Simulation summary

With DFT (PBE), we obtain for hexagonal Pb$_2$Ag$_3$Y$_3$Si (No. 189) an energy relative to the composition-weighted average of YAgPb and YAgSi in their P$\bar{6}$2m forms of 37.3 meV per atom.